Compound  Case  Functional  Remark  0 K thermochemical limit for the reaction [eV]
CHF2CF2⁺ + H + 2e⁻ channel in electron ionization of gaseous CHF2CHF2  parent molecule: 1,1,2,2-tetrafluoroethane  ωB97M-V//ωB97X-D3(BJ)  -  13.16
the gas-phase dissociative ionization e⁻ + Ge(OH)(OtBu) → Ge(OH)⁺ + OtBu + 2 e⁻  -  r2SCAN-D4//ωB97X-D3(BJ)  not checked against measurements  10.86
H atom elimination from WH2Cl2 upon gas-phase electron capture to leave the WHCl2⁻ anion  -  B2GP-PLYP-D3(BJ)//ωB97X-D3(BJ)  not checked against measurements  1.17
electron-impact ion-pair formation from gas-phase YFCl2 giving YFCl⁺ and Cl⁻  -  B2GP-PLYP-D3(BJ)//ωB97X-D3(BJ)  not checked against measurements  8.30
the gas-phase dissociative ionization e⁻ + Mo(O)EtCl → MoOCl⁺ + C2H5 + 2 e⁻  -  ωB97M-V//ωB97X-D3(BJ)  not checked against measurements; a ground state's spin is unsure  10.92
gas-phase dissociative electron attachment e⁻ + GeH3(NHtBu) → GeH2(NHtBu)⁻ + H  -  r2SCAN-D4//ωB97X-D3(BJ)  not checked against measurements  1.83
gas-phase ion-pair formation e⁻ + Nb(OEt)3 → Nb(OEt)2⁺ + OEt⁻ + e⁻  -  B2GP-PLYP-D3(BJ)//ωB97X-D3(BJ)  not checked against measurements  9.09
gas-phase reaction e + NbI → Nb⁺ + I + 2e  -  r2SCAN-D4//ωB97X-D3(BJ)  not checked against measurements; includes a large, rough spin-orbit shift; an atom's spin-orbit lowering may be too small  10.24
gas-phase dissociative ionization e⁻ + Nb(NtBu)Br → Nb(NtBu) + Br⁺ + 2 e⁻  -  r2SCAN-D4//ωB97X-D3(BJ)  not checked against measurements  15.94
process CCl2Br(g) + e⁻ → CCl2(g) + Br⁺(g) + 2e⁻  -  B2GP-PLYP-D3(BJ)//ωB97X-D3(BJ)  not checked against measurements  13.94
gas-phase DEA pathway of Si3H8 with Si2H5⁻ as the ionic fragment and SiH3 as the neutral fragment  -  B2GP-PLYP-D3(BJ)//ωB97X-D3(BJ)  not checked against measurements  1.48
loss of I⁻ from CHI on gas-phase electron attachment to leave neutral CH  -  PBE0-D3(BJ)//ωB97X-D3(BJ)  not checked against measurements; a ground state's spin is unsure  -0.16
gas-phase dissociative electron attachment e⁻ + Ta(NtBu)F2 → Ta(NtBu)F⁻ + F  -  B2GP-PLYP-D3(BJ)//ωB97X-D3(BJ)  not checked against measurements  5.33
the gas-phase dissociative ionization e⁻ + AsHMe2 → AsHMe + CH3⁺ + 2 e⁻  -  r2SCAN-D4//ωB97X-D3(BJ)  not checked against measurements  12.63
gas-phase ion-pair formation e⁻ + IrCp(N2) → IrCp⁻ + N2⁺ + e⁻  -  ωB97M-V//ωB97X-D3(BJ)  not checked against measurements  16.25
gas-phase Rh(PF3)3⁺ production via e⁻ + Rh(PF3)4 → Rh(PF3)3⁺ + PF3 + 2e⁻  -  PBE0-D3(BJ)//ωB97X-D3(BJ)  not checked against measurements  8.72
gas-phase dissociative electron attachment e⁻ + AlH2(NHtBu) → AlH(NHtBu) + H⁻  -  PBE0-D3(BJ)//ωB97X-D3(BJ)  not checked against measurements  2.82
the gas-phase dissociative ionization e⁻ + GaMeCl2 → GaMeCl + Cl⁺ + 2 e⁻  -  ωB97M-V//ωB97X-D3(BJ)  not checked against measurements  17.36
gas-phase dissociative electron attachment e⁻ + Ge(OH)(OiPr) → Ge(OiPr)⁻ + OH  -  ωB97M-V//ωB97X-D3(BJ)  not checked against measurements  3.87
gas-phase dissociative ionization e⁻ + ZnMe2(NHMe2) → ZnMe2⁺ + HNMe2 + 2 e⁻  -  PBE0-D3(BJ)//ωB97X-D3(BJ)  not checked against measurements  9.18
gas-phase dissociative ionization e⁻ + SnHEt2 → SnEt2 + H⁺ + 2 e⁻  -  B2GP-PLYP-D3(BJ)//ωB97X-D3(BJ)  not checked against measurements  15.45
electron-impact ion-pair formation from gas-phase SiCl2BrI giving SiCl2Br⁺ and I⁻  -  B2GP-PLYP-D3(BJ)//ωB97X-D3(BJ)  not checked against measurements  7.85
gas-phase DEA pathway of AlCl2(OH) with AlCl2⁻ as the ionic fragment and OH as the neutral fragment  -  ωB97M-V//ωB97X-D3(BJ)  not checked against measurements  3.03
gas-phase ion-pair formation e⁻ + isoprene → CH3C(CH2)CHCH⁺ (rearranged) + H⁻ + e⁻  parent molecule: 2-methyl-1,3-butadiene  PBE0-D3(BJ)//ωB97X-D3(BJ)  not checked against measurements  10.84
CFI⁺ + F + 2e⁻ channel in electron ionization of gaseous CF2I  -  ωB97M-V//ωB97X-D3(BJ)  not checked against measurements  13.47
dissociative attachment of a free electron to an isolated VI molecule producing V and I⁻  -  B2GP-PLYP-D3(BJ)//ωB97X-D3(BJ)  not checked against measurements; a ground state's spin is unsure  0.00
gas-phase ionizing electron–ZrCl3(NC4H8) collision yielding ZrCl3 + NC4H8⁺ + 2e (fragment ion rearranged)  ligand: pyrrolidino  PBE0-D3(BJ)//ωB97X-D3(BJ)  not checked against measurements  9.02
gas-phase dissociative electron attachment e⁻ + Me2NNH2 → (CH3)2NNH + H⁻  parent molecule: 1,1-dimethylhydrazine  PBE0-D3(BJ)//ωB97X-D3(BJ)  not checked against measurements  2.63
loss of Cl⁻ from SiCl3I on gas-phase electron attachment to leave neutral SiCl2I  -  B2GP-PLYP-D3(BJ)//ωB97X-D3(BJ)  not checked against measurements  0.95
the gas-phase dissociative ionization e⁻ + Ru(OMe)2 → Ru(OMe)⁺ + OCH3 + 2 e⁻  -  PBE0-D3(BJ)//ωB97X-D3(BJ)  not checked against measurements  10.60
the gas-phase dissociative ionization e⁻ + BHMe → BH⁺ + CH3 + 2 e⁻  -  ωB97M-V//ωB97X-D3(BJ)  not checked against measurements  13.30
loss of Cl⁻ from HfCl4(C2H4) on gas-phase electron attachment to leave neutral HfCl3(C2H4)  -  r2SCAN-D4//ωB97X-D3(BJ)  not checked against measurements  0.45